Q: What does DFT-r2SCAN give for Cu diffusion along the coincidence interface of Ru(0001) with Al-terminated α-Al2O3(0001) (coincidence-site match of 3:1 surface cells, θ = 30°, Al2O3 strain -1.6%, -1.6%) (remark: this method missed its lab check; an idealized interface; the cell's two interfaces act on each other across the thin layer)?
A: The relative energy of substitutional Cu, referenced to the most stable Cu state there is 0.00 eV, the relative energy of the substitutional Cu–vacancy pair on Ru sites, referenced to the most stable Cu state there is 1.25 eV and the ΔE_int for Cu (interstitial or interstitialcy, relative to the most stable Cu state there) is 2.65 eV.

Q: What does RPBE give for Cu migration in bulk Ru (remark: the same calculation in r2SCAN missed its lab check)?
A: The relative energy of substitutional Cu, referenced to the most stable Cu state there is 0.00 eV and the relative energy of the substitutional Cu–vacancy pair on Ru sites, referenced to the most stable Cu state there is 2.45 eV.